Calculated properties

Compound	Symmetry	Case	Functional	Remark	Result
Li$_2$CuO$_2$ (lithium cuprate)	Immm	(010) face, 7.4 Å thick film	SevenNet-l3i5 (machine-learned potential)	-	surface energy 0.56 J/m²
Al12 Ta1	Im-3	-	GGA-PBE	-	shear modulus (Hill average) 22.96 GPa; Young's modulus (Hill average) 63.03 GPa; elastic constant C11 134.4 GPa; elastic constant C12 56.54 GPa; elastic constant C44 15.89 GPa; Poisson's ratio (Hill average) 0.373
GeBi2Te4	R3m	-	RPBE	-	hole mass (harmonic mean over directions) 0.241 m_e
tetragonal lanthanum dicarbide	I4/mmm	boron atom occupying a carbon lattice site (BC), 1 of 16 replaced	AM05	doubtful: it includes the strain energy of another functional's geometry	substitution energy 0.74 eV
PbF$_4$ (lead tetrafluoride)	I4/mmm	neutral vacancy on the fluorine sublattice (VF) (2-fold site), 25-site supercell, μ_Pb at the Pb-rich limit	LDA	doubtful: it includes the strain energy of another functional's geometry	defect formation energy 0.47 eV
Ta$_2$O$_5$ (tantalum pentoxide)	Cmmm	(010) face, 6.5 Å thick film	WC	doubtful: it includes the strain energy of another functional's geometry	surface energy 0.76 J/m²
Ge1 Si1 (100) surface	Pmma	4.0 Å layer with hydrogen surface passivation	GGA-PBE	-	electron affinity 2.92 eV
YAlO$_3$ (yttrium orthoaluminate)	R32	-	rSCAN	doubtful	hole mass (harmonic mean over directions) 1.701 m_e
orthorhombic chromium arsenide (010) surface	-	7.2 Å thick film	GGA-PBE	-	mean distance to the nearest neighbour 2.461 Å; distance between the film's outermost nuclei 5.803 Å; shortest distance between two atoms 2.424 Å
C54-titanium disilicide (001) surface	-	4.2 Å thick film	PET-MAD-S 1.6 (machine-learned potential)	-	surface energy 1.93 J/m²
N4 O3 Si3 Y2	P-42$_1$m	-	WC	-	volume 11.7 Å³ per atom
Al1 As1 Ga1 N1 (11-20) surface	P3m1	7.1 Å thick film	GGA-PBEsol	-	surface energy 0.17 J/m²